Calculated properties

## ordered GeSe0.5Te0.5 [Pmc21, orthorhombic], sheet, layer number N = 1
r²SCAN+rVV10 results
remark: doubtful: two programs disagree under rev-vdW-DF2
lattice constant b: 4.452 Å

## HgAu2SiSTeSe2 [Cm, monoclinic]
PBEsol results
remark: doubtful
lattice constant b: 8.173 Å

## BeH2O2 [P212121, orthorhombic], B-on-Be substitution, on 1 of 8 sublattice sites
r2SCAN results
lattice constant b: 4.678 Å
c lattice constant: 7.004 Å
mean distance between the dopant and its 4 nearest neighbours: 1.482 Å
ΔV_atom/V_atom: 3.976 %

## KTeOF3 [P21, monoclinic], In-on-Te substitution, 25% In substitution
PBEsol results
remark: doubtful
lattice constant b: 5.026 Å
c lattice constant: 7.696 Å
ΔV_atom/V_atom: 0.289 %